First-principles data

Crystal & Space group & Case & Method & Remark & Ideal shear strength (first peak of the true stress) [GPa] & Engineering shear strain at the peak stress [%] & Change in the ideal shear strength from the pure host's [%] \\
\hline
elemental silicon & Fd$\bar{3}$m & ordered substitutional alloy with Ge occupying 1/16 of the Si sites, neutral Si$_{15}$Ge supercell, space group F$\bar{4}$3m, (111)[11$\bar{2}$] shear, all other stress components relaxed & RPBE & not checked against measurements; earlier instabilities weren't tested & 7.62 & 31.5 & -2.3 \\
AlN & P63mc & ordered alloy with Y on 1 of 6 Al sites, wurtzite structure, neutral Al5YN6 cell of symmetry P31m, in shear on (10-10) along [-12-10], other stresses relaxed & r2SCAN & not checked against measurements; earlier instabilities weren't tested & 15.9 & 28 & -20.4 \\